First-principles data

When a substitutional sulfur impurity in rhombohedral graphite (carbon) [R-3m] (1 out of 64) is calculated with r2SCAN+rVV10, the substitution energy is 4.0 eV.